Calculated properties

compound  theory  remark  result
InP0.375Sb0.625/InSb heterostructure (substrate: In0.75Ga0.25Sb(001))  HSE06 + spin-orbit coupling  -  barrier height for electrons going from InP0.375Sb0.625 to InSb 0.253 eV; barrier height for holes going from InP0.375Sb0.625 to InSb -0.212 eV; theoretical band gap of InP0.375Sb0.625 0.065 eV; theoretical band gap of InSb 0.105 eV
Al0.875Ga0.125As0.875Sb0.125/GaAs on GaAs(001)  HSE06 + spin-orbit coupling  -  barrier height for electrons going from Al0.875Ga0.125As0.875Sb0.125 to GaAs -0.081 eV; barrier height for holes going from Al0.875Ga0.125As0.875Sb0.125 to GaAs -0.236 eV; theoretical band gap of Al0.875Ga0.125As0.875Sb0.125 1.621 eV; theoretical band gap of GaAs 1.304 eV
β-Al0.5In0.25Ga1.25O3/β-Ga2O3 heterostructure (substrate: β-Al0.5In0.25Ga1.25O3(010))  a dielectric-dependent hybrid + spin-orbit coupling  -  barrier height for electrons going from β-Al0.5In0.25Ga1.25O3 to β-Ga2O3 -0.234 eV; theoretical band gap of β-Al0.5In0.25Ga1.25O3 5.135 eV; theoretical band gap of β-Ga2O3 4.993 eV
In0.4375Ga0.5625As0.9375Sb0.0625/GaAs0.5Sb0.5 heterostructure (substrate: InP(001))  HSE06 + spin-orbit coupling  -  barrier height for electrons going from In0.4375Ga0.5625As0.9375Sb0.0625 to GaAs0.5Sb0.5 0.470 eV; barrier height for holes going from In0.4375Ga0.5625As0.9375Sb0.0625 to GaAs0.5Sb0.5 -0.268 eV; theoretical band gap of In0.4375Ga0.5625As0.9375Sb0.0625 0.539 eV; theoretical band gap of GaAs0.5Sb0.5 0.741 eV
In0.375Al0.375Ga0.25As/GaAs0.5625Sb0.4375 heterostructure (substrate: InP(001))  HSE06 + spin-orbit coupling  -  barrier height for electrons going from In0.375Al0.375Ga0.25As to GaAs0.5625Sb0.4375 0.024 eV; barrier height for holes going from In0.375Al0.375Ga0.25As to GaAs0.5625Sb0.4375 -0.505 eV; theoretical band gap of In0.375Al0.375Ga0.25As 1.171 eV; theoretical band gap of GaAs0.5625Sb0.4375 0.690 eV
InP/In0.8125Al0.1875P heterostructure (substrate: InP(001))  HSE06 + spin-orbit coupling  -  barrier height for electrons going from InP to In0.8125Al0.1875P 0.250 eV; barrier height for holes going from InP to In0.8125Al0.1875P 0.041 eV; theoretical band gap of InP 1.384 eV; theoretical band gap of In0.8125Al0.1875P 1.676 eV
In0.0625Al0.9375As/In0.4375Ga0.5625P heterostructure (substrate: GaAs(001))  HSE06 + spin-orbit coupling  -  barrier height for electrons going from In0.0625Al0.9375As to In0.4375Ga0.5625P 0.050 eV; barrier height for holes going from In0.0625Al0.9375As to In0.4375Ga0.5625P -0.018 eV; theoretical band gap of In0.0625Al0.9375As 1.923 eV; theoretical band gap of In0.4375Ga0.5625P 1.955 eV
β-Al0.75Ga1.25O3/β-In0.25Ga1.75O3 heterostructure (substrate: β-Ga2O3(001))  a dielectric-dependent hybrid + spin-orbit coupling  -  barrier height for electrons going from β-Al0.75Ga1.25O3 to β-In0.25Ga1.75O3 -0.815 eV; theoretical band gap of β-Al0.75Ga1.25O3 5.714 eV; theoretical band gap of β-In0.25Ga1.75O3 4.863 eV
GaAs/AlAs0.25P0.75 heterostructure (substrate: GaAs(001))  HSE06 + spin-orbit coupling  -  barrier height for electrons going from GaAs to AlAs0.25P0.75 -0.247 eV; barrier height for holes going from GaAs to AlAs0.25P0.75 0.813 eV; theoretical band gap of GaAs 1.304 eV; theoretical band gap of AlAs0.25P0.75 1.870 eV
SrHf0.5Ge0.5O3/PbZr0.5Ti0.5O3 on SrHf0.5Ge0.5O3(001)  a dielectric-dependent hybrid + spin-orbit coupling  this method failed a lab check: barrier for electrons  barrier height for electrons going from SrHf0.5Ge0.5O3 to PbZr0.5Ti0.5O3 -2.735 eV
In0.8125Al0.1875As0.625P0.375/InP heterostructure (substrate: InP(001))  HSE06 + spin-orbit coupling  -  barrier height for electrons going from In0.8125Al0.1875As0.625P0.375 to InP 0.034 eV; barrier height for holes going from In0.8125Al0.1875As0.625P0.375 to InP 0.242 eV; theoretical band gap of In0.8125Al0.1875As0.625P0.375 1.108 eV; theoretical band gap of InP 1.384 eV
GaAs0.125Sb0.875/Al0.0625Ga0.9375Sb heterostructure (substrate: InAs(001))  HSE06 + spin-orbit coupling  -  barrier height for electrons going from GaAs0.125Sb0.875 to Al0.0625Ga0.9375Sb 0.175 eV; barrier height for holes going from GaAs0.125Sb0.875 to Al0.0625Ga0.9375Sb -0.010 eV; theoretical band gap of GaAs0.125Sb0.875 0.487 eV; theoretical band gap of Al0.0625Ga0.9375Sb 0.652 eV